Compound, Symmetry, System, Theory, Remark, Result
amorphous InGaZnO_x (In/Ga/Zn molar ratio 1/3/2), -, "O atom (bonded to 1 In and 3 Zn; 3.20 Å from the defect) at an O vacancy with one H 3.9 Å away (charge -1; as H on metal; the missing O was bonded to 1 Ga and 3 Zn; the metals nearest to the vacant site are Ga at 1.6 Å, Zn at 1.6 Å, Ga at 2.0 Å, Ga at 3.2 Å and Ga at 3.3 Å)", r2SCAN, "not checked against measurements; a learned potential made the glass; it may ionize in a larger cell; metals trap two of the electrons, and in HSE06 such forms are almost never as stable as charge +1; without the cell's charged background, about 0.2 eV higher per unit of positive charge; with the core hole its sign may differ", "initial-state chemical shift of the O 1s binding energy from its mean in the defect-free film -0.52 eV; O 1s BE shift (initial state only, same atom, defective minus pristine) 0.20 eV"
O vacancy with added N near the Si4O5N2/Si(001) interface, -, "d_int = 0.3 Å (in a-Si4O5N2, from interface #1)", r2SCAN, one site in one model; one charge is only metastable; the same calculation in HSE06 missed its lab check, defect level (+1/0) above E_V of silicon -0.32 eV
the reaction N2O* → N2* + O* on Ru(0001) precovered with 1.3 cod per nm², -, "1.59 nm² cell, cod: 1,5-cyclooctadiene", r2SCAN+rVV10//rev-vdW-DF2, not checked against measurements, "surface reaction energy ΔE, each adsorbate in its own cell -2.79 eV"
theta-Al2O3, C2/m, "vacancy of Al, on the Al site with 4 O neighbours at a mean 1.77 Å, net spin 2 μB at charge +1 and 3 μB at charge 0", HISS, "the spin is unsure; one vibration describes it poorly; such barriers missed their lab check, and real ones can be far lower", "classical h⁺ capture barrier (CCD curve crossing, q_initial = 0) 0.15 eV"
reaction AlH3(N(CH3)3)* → AlH3* + N(CH3)3* on Al/Sc-terminated Al3Sc(111) precovered with 3.4 N(CH3)2 per nm², -, 1.16 nm² of surface per periodic cell, optB88-vdW//rev-vdW-DF2, "the same calculation in rev-vdW-DF2 missed its lab check on clean surfaces' barriers; the layer rearranges into a higher form than its reference, and a lower one may exist; an adsorbed state may be short-lived; only an estimate, as no saddle converged", forward activation barrier from the adsorbed reactant 0.44 eV
fluorinated (111)-oriented slab of bixbyite Y2O3 with 3.1 × 10¹⁴ fluorine atoms per cm², -, "reaction Y(CO)* + 3 F* → Y vacancy + YF3(CO)(g) at a top Y atom (originally bonded to 3 O and 3 F), simulation cell with a 1.94 nm² cross-section parallel to the surface", rev-vdW-DF2//r2SCAN+rVV10, not checked against measurements; a state may be metastable, etch product desorption energy 7.50 eV
RhSi, Pnma, Ca on Rh's site, PBEsol on r2SCAN geometries, not checked against measurements, heat of solution of calcium (references: bulk Ca and bulk Rh) 3.44 eV
reaction Al(hfac)I2* → AlI2* + hfac* on Al/Cu-terminated θ-CuAl2(101), -, hfac: hexafluoroacetylacetonate, harmonic transition-state theory on rev-vdW-DF2, this method missed its lab check on barriers; DFT didn't follow the whole path, "log10(k_1/s⁻¹), forward step, T = 200 °C 6.8; log10(k_1/s⁻¹), forward step, T = 300 °C 7.9; log10(k_1/s⁻¹), forward step, T = 400 °C 8.7; log10 of the reaction probability per incident gas molecule at 300 °C 0.0"